[r2SCAN+D3(BJ)] C6H4ClN3 (P-1), external pressure of 1.5 GPa: longest N–X distance (X = first-shell neighbor) = 1.395 Å, dilatation ΔV/V = -7.807 %
[r2SCAN+rVV10] C6H8Cl2N2Pd (P2/c), -1% biaxial strain in the (010) plane: longest N–X distance (X = first-shell neighbor) = 1.029 Å
[r2SCAN] InGa3Al2N6 (C222), biaxial ε_∥ = -1%, (001) plane: longest N–X distance (X = first-shell neighbor) = 2.110 Å, lattice strain Δd/d_0 of the (001) planes = 1.094 %
[r2SCAN+D3(BJ)] C9H3BCl4F2N2 (P-1): longest N–X distance (X = first-shell neighbor) = 1.570 Å
[r2SCAN+D3(BJ)] C6H10INO2 (P-1), external pressure of 8 GPa: longest N–X distance (X = first-shell neighbor) = 1.023 Å, dilatation ΔV/V = -23.72 %
[HSE06+D3] C14H10N4O4 (P-1), external pressure of 1.5 GPa: longest N–X distance (X = first-shell neighbor) = 1.332 Å, dilatation ΔV/V = -9.415 %
[r2SCAN+rVV10] C18H4I4N4S4 (P-1), external pressure of 4 GPa: longest N–X distance (X = first-shell neighbor) = 1.362 Å, dilatation ΔV/V = -15.96 %
[HSE06+D3] C14H14Cl2HgN2O (P-1), external pressure of 3 GPa: longest N–X distance (X = first-shell neighbor) = 1.394 Å, dilatation ΔV/V = -15.03 %
[r2SCAN+D3(BJ)] C4H5N3O2 (P1), at 2 GPa: longest N–X distance (X = first-shell neighbor) = 1.452 Å, dilatation ΔV/V = -9.462 %
[rVV10] C20H12F2N4O4 (C2/c), biaxial ε_∥ = +1.5%, (100) plane: longest N–X distance (X = first-shell neighbor) = 1.355 Å, lattice strain Δd/d_0 of the (100) planes = -1.835 %
[rVV10] C20H19NO4 (P-1), -1.2% biaxial strain in the (010) plane: longest N–X distance (X = first-shell neighbor) = 1.029 Å, lattice strain Δd/d_0 of the (010) planes = 1.387 %
[r2SCAN+D3(BJ)] C8H8BrNO2 (P21), external pressure of 1 GPa: longest N–X distance (X = first-shell neighbor) = 1.012 Å
[r2SCAN+D3(BJ)] C7H3F2N (P21/m), external pressure of 3 GPa: longest N–X distance (X = first-shell neighbor) = 1.156 Å, dilatation ΔV/V = -14.22 %
[HSE06+D3] C10H10Cl2HgN6O2 (P-1), at 0.5 GPa: longest N–X distance (X = first-shell neighbor) = 1.330 Å, dilatation ΔV/V = -3.836 %
[r2SCAN] Ca3YNP2 (Immm), uniaxially strained by -0.75% along [001]: longest N–X distance (X = first-shell neighbor) = 2.533 Å, average transverse strain = 0.127 %
[r2SCAN+D3(BJ)] C7H7NO3S (P-1): longest N–X distance (X = first-shell neighbor) = 1.230 Å
[r2SCAN] W3Mo2N5 (Cm), +1% biaxial strain in the (001) plane: longest N–X distance (X = first-shell neighbor) = 2.255 Å, lattice strain Δd/d_0 of the (001) planes = -0.849 %
[r2SCAN+D3(BJ)] C6H8N2O2 (P21/c), external pressure of 2 GPa: longest N–X distance (X = first-shell neighbor) = 1.367 Å, dilatation ΔV/V = -9.455 %
[r2SCAN] Y8ON (C2), biaxial ε_∥ = -1.5%, (010) plane: longest N–X distance (X = first-shell neighbor) = 2.195 Å, lattice strain Δd/d_0 of the (010) planes = 1.535 %
[r2SCAN] ZrTi7N4 (Amm2): longest N–X distance (X = first-shell neighbor) = 2.205 Å
[r2SCAN+D3(BJ)] CH8N4O4Te (P-1), biaxial ε_∥ = -1%, (100) plane: longest N–X distance (X = first-shell neighbor) = 1.070 Å, lattice strain Δd/d_0 of the (100) planes = 1.742 %
[HSE06] Sc3InAl2N6 (Amm2), +1.2% uniaxial strain along [010]: longest N–X distance (X = first-shell neighbor) = 2.344 Å, average transverse strain = -0.301 %
[r2SCAN+rVV10] InB3N2P2 (Pmm2), biaxial ε_∥ = +1.5%, (010) plane: longest N–X distance (X = first-shell neighbor) = 1.713 Å, lattice strain Δd/d_0 of the (010) planes = -0.192 %
[r2SCAN] LaTiNO2 (I212121), biaxial ε_∥ = +3%, (001) plane: longest N–X distance (X = first-shell neighbor) = 1.972 Å, lattice strain Δd/d_0 of the (001) planes = -1.862 %